First-principles data

Co4PdNi (space group P3m1)
functional: DFT-HSE06
density of states N(E) averaged over approximately E_F ± 0.2 eV: 0.289 states/eV per atom
spin polarisation of the electronic states near the Fermi level: -23.65 %
maximum site-projected spin moment: 2.172 μB